Computed values

MN15 gives GaAlN2 in P3m1 a calculated energy gap of 5.99 eV.
r2SCAN predicts that tetragonal Ag1 Ga1 N1 Sr1 in P4/nmm (keeping the SrCuGaN lattice) has an electron-phonon resistivity at 300 K of 21.0 uOhm cm.
PBEsol gives monoclinic Pd1 Zn5 in P2/m a cell volume per atom of 13.7 Å^3/atom.
r2SCAN predicts that CdInGaSe2Te2 in C2 (+1.2% uniaxial strain along [001]) has a minimum optical phonon frequency ω_min at the Γ point (imaginary modes negative) of 49.37 1/cm, a mean high-frequency relative permittivity of 7.349 and a direction-averaged n(0) of 2.711.